[r2SCAN meta-GGA] Li₅Nd₂Zn₃Sb₆ (R3m, No. 160): volume per atom = 24.3 A^3/atom